Formula, Case, Theory, Remark, "Uncorrected E_form of the added N (reference N2, 0 K) [eV]"
"capacitor at V = 0 (film: wurtzite Al0.67Sc0.33N (0001), both electrodes: TiN (111) with Ti termination)", "8 cation planes thick, ordered alloy with zigzag chains of the rarer cation, rock-salt TiN strained to fit the film, abrupt single-domain model, polarized from bottom to top, with one added N atom in the layer of cation plane 5 from the bottom, one per 55 Å², neutral cell", PBEsol on r2SCAN+rVV10 geometries, not checked against measurements; the electrode is strained by up to 5.6%, 2.32